Calculated properties

Within r2SCAN, a (111)-oriented surface of tetragonal tristrontium silicate (space group I4/mcm) is found to have a surface energy γ of 1.1 J m-2.

Within PBEsol, a (10-10)-oriented surface of hexagonal Al₂FeZr₆ (space group P-62m) (no spin) is found to have a surface energy γ of 1.8 J m-2.

Within r2SCAN+rVV10, monoclinic GeNa₃Te₃ (space group P2₁/c) is found to have a degree of elongation of the equilibrium particle shape of 1.06, a Wulff shape flatness of 1.077, an area fraction of the dominant facet family in the Wulff shape of 31 %, an average surface energy of the equilibrium crystal shape of 0.30 J m-2, a nanoparticle formation energy (size 5 nm) of -0.700 eV atom⁻¹ and a Wulff crystal sphericity of 0.91.

Within r2SCAN, tetragonal lithium indium oxide (space group I4₁/amd) is found to have an atomic volume of 11 A^3/atom.

tetragonal Ru₅Sn₄Zn (space group P4/mmm) was studied in r2SCAN, where its atomic volume equals 16 A^3/atom.

orthorhombic GaLa₃Ni₃ (space group Cmcm) was studied in r2SCAN, where its density equals 7.42 g/cc, its formation energy with respect to competing phases equals 18 meV per atom, its energy of cohesion equals 4.48 eV atom⁻¹ and its DOS at the Fermi level equals 0.84 per eV per atom.

monoclinic SSiTe (space group C2/m) was studied in HSE06, where its net spin moment equals 0.0 μB per atom.

pyroxene CaGe₂O₆Zn was studied in G0W0 with the Bethe-Salpeter equation (from r2SCAN), where its lowest G₀W₀-BSE excitation energy at Q = 0 equals 5.11 eV and its computed excitonic binding energy entering the optical bandgap equals 0.46 eV.

rhombohedral N₂Y₃ (space group R-3m) was studied in r2SCAN+rVV10, where its bulk modulus B_0 equals 102 GPa.

Within HSE06, trigonal CdMgSSe (space group P3m1) is found to have a computed E_g^dir of 2.72 eV, a computed E_g^SOC of 2.64 eV, a density of 3.98 g/cc and a formation energy with respect to competing phases of 62 meV per atom.

monoclinic CdS₃Zn₂ (space group Cc) was studied in G0W0 with spin-orbit coupling, where its computed energy gap equals 3.1 eV.

The (201) surface of Fe3B2 (space group P4/mbm) was studied in RPBE, where its RPBE ΔE_ads(*O) equals -0.772 eV.

Within r2SCAN, a (021)-oriented surface of orthorhombic Fe₁₄MnSi (space group Cmmm) is found to have a surface energy γ of 2.3 J m-2.

A copper interstitial in orthorhombic AsPSnZn (space group I2₁2₁2₁) was studied in a hydrogen-like model (on r2SCAN's band mass) (remark: a hydrogen-like estimate), where its donor ionisation energy (E_C − E_D) equals 0.01 eV and its distance of the deepest charge transition level from the closer band edge equals 0.01 eV.

Within r2SCAN+U, a (01-12)-oriented surface of trigonal O₉Sc₄V₂ (space group P-3c1) (remark: with the H2O split) is found to have a ΔE_ads(H₂O) at a metal/metalloid cation site of -1.48 eV and a H₂O adsorption energy minus NH₃ adsorption energy on a metal/metalloid cation of -0.28 eV.

Fe5CoAl6 (space group P2/m) was studied in r2SCAN, where its rigidity modulus equals 76 GPa and its Young's modulus equals 187 GPa.

Within r2SCAN+D4, monoclinic SeTeW (space group C2/m) is found to have a bulk modulus B_0 of 42 GPa.

Within r2SCAN, a (001)-oriented surface of orthorhombic AlAsGaP (space group I2₁2₁2₁) is found to have a surface energy γ of 1.1 J m-2.

tetragonal Nb₄RuTa₄ (space group I4/mmm) was studied in r2SCAN+rVV10, where its rigidity modulus equals 54 GPa and its Young's modulus equals 150 GPa.

SrGaGeH (space group P3m1) was studied in QSGW with the vertex, where its fundamental gap from vertex-corrected quasiparticle self-consistent GW equals 1.22 eV and its minimum direct band gap from QSGW with vertex corrections equals 1.44 eV.

Within r2SCAN+rVV10, the (010) surface of HfTe5 (space group Cmcm) is found to have a surface energy γ of 0.1 J m-2.

Within r2SCAN, orthorhombic Ca₂LiN₂Ni (space group Pmmm) is found to have a rigidity modulus of 46 GPa and a Young's modulus of 118 GPa.

stannite CdCu₂SiTe₄ (space group I-42m) was studied in optB86b-vdW, where its net spin moment equals 0.0 μB per atom.

Within r2SCAN, 3C-silicon carbide (space group F-43m) is found to have a density of 3.22 g/cc, a formation energy with respect to competing phases of -299 meV per atom and an energy of cohesion of 6.44 eV atom⁻¹. In experiments on it, the density is 3.15 g/cm³ (beta, single crystal, whisker, from specific gravity) and the cohesive energy is 6.34 eV per atom (β (cubic)).

Within r2SCAN+D4, HoTe3 (space group Cmcm) is found to have a density of 7.62 g/cc, a formation energy with respect to competing phases of -8 meV per atom and a DOS at the Fermi level of 0.20 per eV per atom.

The (001) surface of DyBr2Cl (space group C2/m) was studied in HSE06, as a correction to r2SCAN+rVV10 (remark: 4f levels left out), where its IP (HSE06) equals 8.17 eV and its HSE06 electron affinity of the most stable surface equals 3.21 eV.

Within r2SCAN, CsCr5S8 (space group C2/m) is found to have a bulk modulus B_0 of 64 GPa.

monoclinic In₄S₂Se₃ (space group C2/m) was studied in HSEsol, where its atomic volume equals 24 A^3/atom.

Within r2SCAN+rVV10, monoclinic Br₃CaLi (space group P2₁/m) is found to have a computed energy gap of 5.2 eV.

Within r2SCAN, a (103)-oriented surface of tetragonal CaGe₂Pd₂ (space group I4/mmm) is found to have a surface energy γ of 0.9 J m-2.

cubic NiY₂Zn (space group Fm-3m) was studied in r2SCAN, where its bulk modulus B_0 equals 77 GPa.

Within r2SCAN, trigonal Ir₁₁W (space group P-3m1) (no spin) is found to have a ΔH_f of -0.1 eV atom⁻¹.